First-principles data

Formula	Symmetry	Theory	Result
Y$_{6}$CuTe$_{2}$	P-62m	r²SCAN+rVV10	resistivity times mean free path along worst axis 58.4 ×10⁻¹⁶ Ω m²; spin polarisation of current 20 %
La$_{3}$YP$_{4}$	P2/c	r²SCAN+rVV10	resistivity times mean free path along worst axis 624 ×10⁻¹⁶ Ω m²
MoCoRu$_{2}$	P4/mmm	r2SCAN meta-GGA	resistivity times mean free path along worst axis 9.00 ×10⁻¹⁶ Ω m²
WCoRu$_{2}$	P4/mmm	r2SCAN meta-GGA	resistivity times mean free path along worst axis 9.38 ×10⁻¹⁶ Ω m²
Ti$_{6}$Si$_{2}$P	P-62m	r2SCAN meta-GGA	resistivity times mean free path along worst axis 57.5 ×10⁻¹⁶ Ω m²
V$_{2}$FePt$_{8}$	C2/m	r2SCAN meta-GGA	resistivity times mean free path along worst axis 20.6 ×10⁻¹⁶ Ω m²; spin polarisation of current 11 %
Ti$_{5}$Al$_{2}$	C2/m	r2SCAN meta-GGA	resistivity times mean free path along worst axis 44.4 ×10⁻¹⁶ Ω m²
Ag$_{4}$Au$_{4}$Ge	I4/mmm	r2SCAN meta-GGA	resistivity times mean free path along worst axis 14.7 ×10⁻¹⁶ Ω m²
Mg5Au4	P63/mcm	r2SCAN meta-GGA	resistivity times mean free path along worst axis 16.3 ×10⁻¹⁶ Ω m²
Sr2NiCuN	P4/mmm	r2SCAN meta-GGA	resistivity times mean free path along worst axis 30.5 ×10⁻¹⁶ Ω m²; spin polarisation of current -25 %
LaIn$_{8}$	I4/mmm	r2SCAN meta-GGA	resistivity times mean free path along worst axis 14.8 ×10⁻¹⁶ Ω m²
TaFe$_{4}$Al$_{3}$	P4/mmm	r2SCAN meta-GGA	resistivity times mean free path along worst axis 40.8 ×10⁻¹⁶ Ω m²